Calculated properties

Q: What does WC give for BiSb3O2S4 in Cm?
A: The mean electron mass is 0.25 electron masses.

Q: What does PBEsol give for MoNb4Ta4 in I4/mmm?
A: The lowest optical phonon at the zone centre (negative if imaginary) is 98.14 cm⁻¹.

Task: estimate the PBEsol result for the (100) facet of Al2Cu2Ca in I4/mmm (6.2 Å film).
Answer: work function 3.8 eV

Q: What does PBEsol give for a substitutional Zr impurity at the Y site (8-fold site) in Mn5Si3-type Y5Si3 (1 in 20)?
A: The density of states within about 0.4 eV of the Fermi level is 0.725 states/eV per atom.

Q: What does PBEsol give for a neutral Pd vacancy in Cu9Pd2Pt in P4/mmm (48-atom cell, from the pure elements)?
A: The defect formation energy is 1.9 eV.

Q: What does TASK give for MgSr2H6 in P-3m1?
A: The median energy of the optical transitions is 8.044 eV.

Q: What does HSEsol give for a sheet of InSiS3?
A: The electron affinity is 4.1 eV.

Q: What does r2SCAN+rVV10 give for C40 VSi2 (remark: doubtful: it includes the strain energy of another functional's geometry)?
A: The energy of formation is -0.5 eV per atom.
As measured, it has a formation enthalpy of -30 kcal/mol (298 K).

Q: What does r2SCAN give for the (010) facet of SnSrS2 in Cm (8.8 Å film)?
A: The surface energy is 0.3 J/m².

Q: What does r2SCAN give for Ga substituting for B (3-fold site) in Ru2B3 in P63/mmc (16.7% Ga)?
A: The density of states within about 0.4 eV of the Fermi level is 0.271 states/eV per atom.

Q: What does PBEsol give for a substitutional Ag impurity at the Mg site (site 3 of 4) in Zn3Mg4O7 in R3m (25% Ag)?
A: The calculated widest gap near the Fermi level is 0.854 eV and the calculated gap between filled and empty levels is 0.000 eV.

Q: What does AM05 give for Zn2PdBa in R3m?
A: The density of states within about 0.4 eV of the Fermi level is 0.544 states/eV per atom.

Task: estimate the MS-PBEl result for ZnMg2Si in Amm2 (remark: doubtful: it includes the strain energy of another functional's geometry).
Answer: energy of formation 0.0 eV per atom

Task: estimate the r2SCAN result for a neutral Hf vacancy in Hf2RuSi2 in P4/mbm (30-atom cell).
Answer: mean outward shift of the defect site's first shell of neighbours -0.061 Å and largest shift of a host atom 0.171 Å

Task: estimate the PBEsol result for a neutral Si vacancy (site 4 of 5) in Ge4Si5C3 in P3m1 (48-atom cell).
Answer: density of states within about 0.4 eV of the Fermi level 0.215 states/eV per atom

Q: What does PBEsol give for the (11-20) facet of Zn3MgSe3Te in R3m (8.2 Å film)?
A: The electron affinity is 3.7 eV.